hexagonal BaCd₃Se₄ (space group P6₃/mmc) by hybrid DFT (HSE06) → volume per atom 25.7 Å3/atom
hexagonal CsRbS (space group P6₃/mmc) by DFT (LDA) → volume per atom 31.5 Å3/atom
orthorhombic PbSnSeS (space group Pmm2), +3% isotropic strain within the (100) plane by SevenNet-l3i5 (machine-learned potential) → wavenumber of the lowest-lying optical phonon at the Brillouin zone centre (negative if imaginary) -115.2 cm-1
orthorhombic HfMoGe (space group Pnma) by BLYP → DOS near E_F (about ±0.4 eV) 0.497 states/eV per atom